Calculated properties

Within a mean-field microkinetic model on r²SCAN+rVV10//rev-vdW-DF2 (worse than guessing on published processes), thermal ALD of W on W(110) from WOCl4, then AlH3(N(CH3)3) (doses: 10 Pa for 2 s then 100 Pa for 10 s, with 5 s purges) (remark: this model missed its lab check; some by-products' volatility is assumed; saturation is unsure, as dense layers rebuild the surface; the cycles deposit an excess of the co-reactant's metal, off the film's composition, with solid Al2O3 favoured; the co-reactant alone keeps depositing its own metal) is found to have a net W growth per cycle (400 °C) of 0.58 atoms/nm².